Computed values

## In₂SrLiCl₅ in Cmc2₁
r2SCAN+rVV10 results
unsigned quadrupole coupling constant (QCC) of Sr: 26.5 MHz
highest nuclear quadrupole resonance frequency of strontium: 4.37 MHz